First-principles data

r²SCAN run on Ag5CuSn2 (space group Pm) finished: formation energy per atom = 0.06 eV atom⁻¹
PBEsol run on GeZrO4 (space group Cmmm), (100) slab, 6.6 Å thick finished: ionization potential (IP) = 7.92 eV
r²SCAN run on SnPb2Hg (space group Cm) (remark: doubtful: it includes the strain energy of another functional's geometry) finished: energy relative to the composition-weighted average of Pb3Sn and Hg3Sn in their C2/m forms = 6.342 meV atom⁻¹
rev-vdW-DF2 run on RhGe (space group Pnma) finished: D(E) averaged from about 0.2 eV below to about 0.2 eV above E_F = 0.496 states/eV per atom